We ran r2SCAN on HSE06 geometries on hafnium-site iron (Fe_{Hf}) in m-hafnium dioxide (charge -1, spin 5/2, about C1 symmetry, nucleus: Hf with 7 O at 2.02 to 2.26 Å, 3.81 Å from the atom with the most spin) and found that its net spin on the atom (in its Voronoi cell) is 0.010 electrons.
We ran DD-PBE0 on HSE06 geometries on a defect pair of the silicon vacancy and hydrogen in an interstitial position (V_{Si}–Hᵢ) in β-carborundum (3C polytype, charge 0, spin 3/2, about C3v symmetry, nucleus: Si with 4 C at 1.88 to 1.89 Å, 4.61 Å from the atom with the most spin, mean of 3 alike) (remark: a state with opposed spins is lower; not HSE06's ground state) and found that its net spin on the atom (in its Voronoi cell) is 0.007 electrons.
We ran r2SCAN on HSE06 geometries on a substitutional manganese atom (Mn_{Si}) in diamond cubic elemental silicon (space group Fd3̄m, cubic) (charge +1, spin 1, about Td symmetry, nucleus: Mn with 4 Si at 2.48 to 2.49 Å, part of the defect and with the most spin) (remark: may be spin-contaminated) and found that its net spin on the atom (in its Voronoi cell) is 3.701 electrons.
We ran DD-PBE0 on HSE06 geometries on a defect pair of silicon-site aluminum and silicon-site aluminum (Al_{Si}–Al_{Si}) in quartz (silicon(IV) oxide) (space group P3₂21, trigonal) (charge -1, spin 1/2, about C1 symmetry, nucleus: Si with 4 O at 1.58 to 1.62 Å, 3.92 Å from the atom with the most spin) and found that its net spin on the atom (in its Voronoi cell) is 0.000 electrons.
When a vacancy of Si in β-Si3N4 (space group P63/m) (charge -3, spin 1/2, about Cs symmetry, nucleus: Si with 4 N at 1.65 to 1.78 Å, part of the defect, 1.65 Å from the atom with the most spin) is calculated with r2SCAN on HSE06 geometries, the net spin on the atom (in its Voronoi cell) is 0.002 electrons.